crystal, functional, "log10 of the forward rate constant in s⁻¹ (200 °C, per site at unit coverages)", "log10 of the forward rate constant in s⁻¹ (300 °C, per site at unit coverages)", "log10 of the forward rate constant in s⁻¹ (400 °C, per site at unit coverages)", "log10 of the backward rate constant in s⁻¹ (300 °C, per site at unit coverages)"
the reaction cyclo[C(CHCH2)CCCHCH]* + O* → cyclo[C(CHCH)CCCHCH]* + OH* on Ru(10-15), harmonic transition-state theory on RPBE//rev-vdW-DF2, -4.9, -1.9, 0.3, 2.4